Calculations on the (11-20) surface of AuCuSn2 in P-3m1 (4.2 Å film) with GGA-PBEsol yield a mean nearest-neighbour distance of 2.603 Å, a z_max − z_min of the slab's atomic positions of 2.257 Å and a shortest interatomic distance of 2.595 Å.
Calculations on monoclinic Cr₂Nb₂CN(010) in P2₁/m (7.6 Å film) with r²SCAN (remark: doubtful) yield a work function φ of 3.94 eV.
With HSE, we obtain for a nanosheet of Ga₆Te₂Se₃S (remark: doubtful: the run may have ended in a false, metastable or unconverged electronic or spin state) an electron affinity χ of 3.68 eV.
With GGA-PBE, we obtain for orthorhombic Zn₂CdSe₃(010) in Imm2 (18.7 Å film) a surface formation energy of 0.30 J/m^2.
With HSE06@PBE, we obtain for the (010) surface of orthorhombic CaCl2 in Pnnm (6.5 Å film) an ionization potential (IP) of 8.76 eV.
With PBE0@PBE, we obtain for CsCl-type CsI(110) in Pm3̄m (12.7 Å film) an ionization potential (IP) of 6.03 eV. Experiment gives CsI (Pm-3m) an ionisation energy of 6.4 eV (photoemission threshold).
Calculations on CsKBi2O6 in Fm-3m with r2SCAN+D4 yield a density of electronic states g(E) within roughly 0.4 eV on either side of the Fermi level of 0.302 states/eV per atom.
Calculations on tetragonal Ga₂InP₃ in I4̄m2 with PET-OMAD-S (machine-learned potential) yield a heat of formation of -0.32 eV/atom.
Calculations on a sheet of Fe2SSe in P4mm (1 layer) with DFT-LDA (remark: doubtful) yield a work function φ of 4.18 eV.
Calculations on hexagonal HfSiC₂ in P6₃mc with GGA-PBE yield a unit-cell edge length a of 3.309 Å, a c-axis length of 11.18 Å, a ρ_calc of 7.224 g cm⁻³, a mean nearest-neighbour distance of 1.976 Å and a shortest interatomic distance of 1.901 Å.
Calculations on neutral Y on the Mg site in hexagonal Y₂MgTe₄ in P6̄m2 (28-atom cell) with GGA-PBEsol yield a calculated maximum bandgap in the neighbourhood of the Fermi energy of 1.049 eV and a calculated HOMO-LUMO gap of 0.000 eV.
Calculations on trigonal GeSi₂(112̄0) in P3m1 (3.9 Å film, hydrogen-capped) with GGA-PBE yield an electron affinity χ of 2.94 eV.